Calculated properties

compound, symmetry, method, remark, total magnetic moment per atom [μ_B/atom]
Ba2ZnUO6, Fm-3m, r2SCAN+rVV10, -, 0.0
BaO₅PdTb₂, P4/mbm, r²SCAN, 4f moments left out, 0.0
O₃Rb₂Sn₂, R3̄m, vdW-DF-cx, -, 0.0
NaZrAsCl, P4/mmm, r2SCAN+rVV10, -, 0.0
AsLa₂OsSi, P4/nmm, r²SCAN, -, 0.0
InPt₂Th₂, P4/mbm, PBE, -, 0.0
CsLa₄Sb₂, P4/mmm, PBE, -, 0.0
F₁₂PbSb₂, P1̄, r2SCAN+rVV10, -, 0.0
AlGaO₄Tl₂, R3, HSE06, -, 0.0
HPd₆Tl₂, Fm3̄m, r²SCAN, -, 0.0
half-Heusler GeInLi, F4̄3m, r2SCAN+rVV10, -, 0.0
BiFS, R3̄m, r2SCAN+rVV10, -, 0.0
Ge₂InO₈Sb, C2/c, r²SCAN, -, 0.0
Ni3B, Pnma, r²SCAN, -, 0.0
GdLa₂O₆Y, Pm, r²SCAN, -, 0.0
CsNO₂, Cmcm, r²SCAN, -, 0.0
Ag2WS4, I-42m, r2SCAN+rVV10, -, 0.0
N₂SrTh, R3̄m, r²SCAN, -, 0.0
BaF₃Rb, P4/nmm, r²SCAN, -, 0.0
IO₆RbSb₄, P6/mmm, r2SCAN+rVV10, -, 0.0
Ba2Cu7Sb, P312, r²SCAN, -, 0.0
H₈IrLaLi₂, P3̄, r²SCAN, -, 0.0
BiCs₂F₆K, R3̄, r²SCAN, -, 0.0
CaPtAl, Pnma, r²SCAN, -, 0.0